{"formula": "Cl-exchanged α-quartz SiO2(0001) (9.7 geminal silanols per nm², 9.7 OH→Cl exchanges per nm²)", "case": "one impact of a neutral 25 eV Ar atom, incident along the normal, on a line that passes 1.93 Å from Cl 0.7 Å above the top and 0.54 Å from O 1.4 Å below the top, slab at 0 K, at the moment of the greatest force on the projectile", "xc": "r2SCAN molecular dynamics", "remark": "the total energy wasn't well conserved; one trajectory, not a mean", "E_k(projectile) [eV]": 9.57}
{"formula": "HfO2(-111) (monoclinic, fluorinated, 18.3 F/nm²)", "case": "one impact of a neutral 25 eV Ne atom, incident along the normal, on a line that passes 1.14 Å from F 1.0 Å above the top and 1.30 Å from Hf 0.5 Å below the top, slab at 0 K, depths below the host's highest atom, negative above it", "xc": "r2SCAN molecular dynamics", "remark": "one trajectory, not a mean", "projectile kinetic energy E_k at time 0.8 fs [eV]": 25.00, "projectile kinetic energy E_k at time 5 fs [eV]": 24.82, "projectile kinetic energy E_k at time 9.3 fs [eV]": 22.97, "projectile kinetic energy E_k at time 13.9 fs [eV]": 17.39, "projectile kinetic energy E_k at time 19.1 fs [eV]": 15.74, "projectile kinetic energy E_k at time 24.7 fs [eV]": 10.71}